r2SCAN+SOC gives tetragonal Rb2CuAuH6 (I4/mmm, No. 139) a hole-band spin splitting of 0.00 meV, a k-linear spin-splitting coefficient of the valence band of 0.00 eV Å, a SOC-induced conduction-band spin splitting of 0.00 meV and a spin-splitting parameter α of the conduction band of 0.00 eV Å.

r2SCAN+SOC predicts that Sr2ICl3 (Amm2) has a hole-band spin splitting of 0.00 meV and a SOC-induced conduction-band spin splitting of 0.00 meV.

r2SCAN+SOC gives tetragonal Tl2TiBr5Cl (I4mm, No. 107) a hole-band spin splitting of 0.00 meV and a SOC-induced conduction-band spin splitting of 0.00 meV.

r2SCAN+SOC gives Sc3OCl7 (P3m1) a hole-band spin splitting of 0.00 meV and a SOC-induced conduction-band spin splitting of 0.00 meV.

r2SCAN+SOC gives orthorhombic KSi2N3 (Cmc2_1, No. 36) a hole-band spin splitting of 0.00 meV and a SOC-induced conduction-band spin splitting of 13 meV.

r2SCAN+SOC predicts that orthorhombic Ba3ThS7 (Imm2, No. 44) has a hole-band spin splitting of 0.00 meV and a SOC-induced conduction-band spin splitting of 0.00 meV.

r2SCAN+SOC gives Cs2ZrAs2 (Ibam) a hole-band spin splitting of 0.00 meV, a k-linear spin-splitting coefficient of the valence band of 0.00 eV Å, a SOC-induced conduction-band spin splitting of 0.00 meV and a spin-splitting parameter α of the conduction band of 0.00 eV Å.

r2SCAN+SOC predicts that C7H5ClN4 (P-1) has a hole-band spin splitting of 0.00 meV, a k-linear spin-splitting coefficient of the valence band of 0.00 eV Å, a SOC-induced conduction-band spin splitting of 0.00 meV and a spin-splitting parameter α of the conduction band of 0.00 eV Å.

r2SCAN+SOC predicts that triclinic C17H13F3O2S (P-1, No. 2) has a hole-band spin splitting of 0.00 meV, a k-linear spin-splitting coefficient of the valence band of 0.00 eV Å, a SOC-induced conduction-band spin splitting of 0.00 meV and a spin-splitting parameter α of the conduction band of 0.00 eV Å.

r2SCAN+SOC predicts that tetragonal NaCu2TaSe4 (P-42m, No. 111) has a hole-band spin splitting of 0.00 meV, a SOC-induced conduction-band spin splitting of 12 meV and a spin-splitting parameter α of the conduction band of 0.26 eV Å.

r2SCAN+SOC gives trigonal CsNaB2Cl8 (P-3, No. 147) a hole-band spin splitting of 0.00 meV, a k-linear spin-splitting coefficient of the valence band of 0.00 eV Å, a SOC-induced conduction-band spin splitting of 0.00 meV and a spin-splitting parameter α of the conduction band of 0.00 eV Å.

r2SCAN+SOC gives K2PtI6 (P4/mnc) a hole-band spin splitting of 0.00 meV, a k-linear spin-splitting coefficient of the valence band of 0.00 eV Å, a SOC-induced conduction-band spin splitting of 0.00 meV and a spin-splitting parameter α of the conduction band of 0.00 eV Å.

r2SCAN+SOC predicts that Hf3SiO8 (I-42m) has a hole-band spin splitting of 0.00 meV, a SOC-induced conduction-band spin splitting of 7 meV and a spin-splitting parameter α of the conduction band of 0.13 eV Å.

r2SCAN+SOC predicts that monoclinic Mg4GeSe6 (Cc, No. 9) has a hole-band spin splitting of 0.00 meV, a k-linear spin-splitting coefficient of the valence band of 0.09 eV Å and a SOC-induced conduction-band spin splitting of 0.00 meV.

r2SCAN+SOC predicts that rhombohedral Li4SrP2 (R-3m, No. 166) has a hole-band spin splitting of 0.00 meV, a k-linear spin-splitting coefficient of the valence band of 0.00 eV Å, a SOC-induced conduction-band spin splitting of 0.00 meV and a spin-splitting parameter α of the conduction band of 0.00 eV Å.

r2SCAN+SOC gives trigonal BaFeCd2H8 (P-3m1, No. 164) a hole-band spin splitting of 0.00 meV, a k-linear spin-splitting coefficient of the valence band of 0.00 eV Å, a SOC-induced conduction-band spin splitting of 0.00 meV and a spin-splitting parameter α of the conduction band of 0.00 eV Å.

r2SCAN+SOC gives orthorhombic Cs3VO2S2 (Imm2, No. 44) a hole-band spin splitting of 13 meV and a SOC-induced conduction-band spin splitting of 1 meV.

r2SCAN+SOC gives orthorhombic RbCeAuSe3 (Cmcm, No. 63) a hole-band spin splitting of 0.00 meV, a k-linear spin-splitting coefficient of the valence band of 0.00 eV Å, a SOC-induced conduction-band spin splitting of 0.00 meV and a spin-splitting parameter α of the conduction band of 0.00 eV Å.

r2SCAN+SOC gives Li2PdI6 (P-31m) a hole-band spin splitting of 0.00 meV, a k-linear spin-splitting coefficient of the valence band of 0.00 eV Å, a SOC-induced conduction-band spin splitting of 0.00 meV and a spin-splitting parameter α of the conduction band of 0.00 eV Å.

r2SCAN+SOC predicts that tetragonal NaLi2AsS4 (I-42m, No. 121) has a hole-band spin splitting of 20 meV, a k-linear spin-splitting coefficient of the valence band of 0.14 eV Å and a SOC-induced conduction-band spin splitting of 0.00 meV.

r2SCAN+SOC predicts that CsTlThCl6 (P-31c) has a hole-band spin splitting of 0.00 meV, a k-linear spin-splitting coefficient of the valence band of 0.00 eV Å, a SOC-induced conduction-band spin splitting of 0.00 meV and a spin-splitting parameter α of the conduction band of 0.00 eV Å.

r2SCAN+SOC predicts that KTP-type RbSnO(AsO4) has a hole-band spin splitting of 0.00 meV and a SOC-induced conduction-band spin splitting of 0.00 meV.

r2SCAN+SOC predicts that triclinic Hf2ON2 (P1, No. 1) has a hole-band spin splitting of 14 meV, a k-linear spin-splitting coefficient of the valence band of 0.14 eV Å, a SOC-induced conduction-band spin splitting of 0.00 meV and a spin-splitting parameter α of the conduction band of 0.07 eV Å.

r2SCAN+SOC gives triclinic C8H6Cl2O2 (P-1, No. 2) a hole-band spin splitting of 0.00 meV, a k-linear spin-splitting coefficient of the valence band of 0.00 eV Å, a SOC-induced conduction-band spin splitting of 0.00 meV and a spin-splitting parameter α of the conduction band of 0.00 eV Å.